Simulation summary

PBEsol+D3(BJ) run on hexagonal ZnAu(10-10) slab (space group P6₃/mmc), 10.5 Å film finished: DOS near E_F (about ±0.2 eV) = 0.200 states/eV per atom
DFT (LDA) run on tetragonal ZrGeSb(101) slab (space group P4/nmm), 3.5 Å film finished: DOS near E_F (about ±0.2 eV) = 0.510 states/eV per atom
optB88-vdW run on trigonal NbTa₂C₃ (space group P-3m1) finished: DOS near E_F (about ±0.2 eV) = 0.315 states/eV per atom
DFT-PBEsol run on tetragonal BiSn (space group I-4m2) finished: DOS near E_F (about ±0.2 eV) = 0.512 states/eV per atom, average v_F = 11.04 10⁵ m/s
DFT-r2SCAN run on trigonal NiCoFe(11-20) slab (space group P3m1), 3.7 Å film finished: DOS near E_F (about ±0.2 eV) = 0.821 states/eV per atom, spin polarization near the Fermi level = -62.12 %, maximum local spin moment = 3.104 Bohr magnetons
DFT-PBEsol run on B1 tantalum(IV) carbide finished: DOS near E_F (about ±0.2 eV) = 0.317 states/eV per atom, average v_F = 9.634 10⁵ m/s
DFT-PBE run on monoclinic Co₅Ru (space group P2/m) finished: DOS near E_F (about ±0.2 eV) = 1.301 states/eV per atom, spin polarization near the Fermi level = -51.81 %, maximum local spin moment = 1.865 Bohr magnetons
revPBE run on Pd (space group Fm-3m), (111) surface, 4.5 Å film finished: DOS near E_F (about ±0.2 eV) = 2.388 states/eV per atom
DFT-PBEsol run on tetragonal ZnPdTi₂(110) slab (space group P4/mmm), 6.8 Å film finished: DOS near E_F (about ±0.2 eV) = 1.617 states/eV per atom
DFT-PBEsol run on fcc Ir (space group Fm-3m), (001) surface, 11.5 Å film finished: DOS near E_F (about ±0.2 eV) = 0.936 states/eV per atom
DFT-r2SCAN run on ThWB4 (space group Cmmm), (010) surface, 4.8 Å film finished: DOS near E_F (about ±0.2 eV) = 0.870 states/eV per atom
DFT-PBEsol run on elemental iron, (0001)-oriented film, about 10 Å thick, with Cu for the outermost Fe (remark: doubtful) finished: DOS near E_F (about ±0.2 eV) = 0.928 states/eV per atom
DFT (LDA) run on TaNbWC3 (space group I4mm), (110) surface, 4.4 Å film finished: DOS near E_F (about ±0.2 eV) = 0.419 states/eV per atom
revPBE+D3(BJ) run on AgAl (space group P-6m2), (11-20) surface, 7.3 Å film (remark: doubtful) finished: DOS near E_F (about ±0.2 eV) = 0.286 states/eV per atom
PBE+D3(BJ) run on tetragonal ordered CuS₀.₅Te₀.₅ (space group P4mm), nanosheet, 2 layers finished: DOS near E_F (about ±0.2 eV) = 0.655 states/eV per atom
DFT-PBEsol run on ReCoSi2 (space group P21), (001) surface, 4.7 Å film finished: DOS near E_F (about ±0.2 eV) = 1.134 states/eV per atom